Computed values

| Compound | Symmetry | Theory | Remark | Magnetic moment [Bohr magnetons per atom] |
|---|---|---|---|---|
| Nb3Te4S2 | #12 | r2SCAN+D4 | - | 0.00 |
| cobalt gallium germanide (Co4Ga3Ge) | #146 | DFT-r2SCAN | - | 0.40 |
| bismuth copper selenide (BiCu6Se6) | #62 | DFT-r2SCAN | - | 0.00 |
| Bi2Fe2Al2O9 | Pbam | DFT-r2SCAN | - | 0.00 |
| Y-Mg-Zn compound YMgZn17 | #160 | r2SCAN+rVV10 | - | 0.00 |
| ordered YTe0.25S0.75 | #194 | DFT-r2SCAN | - | 0.00 |
| nickel gallium silicide (Ni2Ga2Si) | #164 | DFT-r2SCAN | - | 0.00 |
| lanthanum rhodium phosphide (La3Rh4P4) | #71 | DFT-r2SCAN | - | 0.00 |
| Li5PtZn2 | Pbam | DFT-r2SCAN | - | 0.00 |
| potassium metal | #229 | DFT-r2SCAN | - | 0.00 |
| Ge5Te6 | R-3m | DFT-r2SCAN | - | 0.00 |
| manganese germanide (Mn4Ge) | #87 | DFT-r2SCAN | - | 0.00 |
| thorium germanide (ThGe) | #62 | DFT-r2SCAN | - | 0.00 |
| BiSb15Br48 | Cm | HSE06+D3 | - | 0.00 |
| B2Te3 | #44 | r2SCAN+rVV10 | - | 0.00 |
| Hf-Zr-Cu-Ga compound HfZrCu2Ga2 | #187 | DFT-r2SCAN | - | 0.00 |
| NiSn(BO3)2 | #148 | r2SCAN+U | the magnetic order is undecided | 0.20 |
| magnesium nickel arsenide (Mg6Ni16As7) | #225 | DFT-r2SCAN | - | 0.00 |
| chalcopyrite copper indium sulfide | #122 | DFT-r2SCAN | - | 0.00 |
| Sc2NbCrC3 | C2/m | DFT-r2SCAN | - | 0.00 |
| silver titanium nitride (AgTi15N8) | #44 | DFT-r2SCAN | - | 0.00 |
| Bi2MgO6 | P42/mnm | DFT-r2SCAN | - | 0.00 |
| MnCd15Sn16As24P8 | #1 | r2SCAN+rVV10 | - | 0.00 |
| metaarsenous acid | #33 | DFT-HSE06 | - | 0.00 |